[HSE06] Ti16Cu2Ag9 [C2/m], close pair (remark: doubtful: it includes the strain energy of another functional's geometry): energy change ΔE on forming the pair from isolated defects = -0.034 eV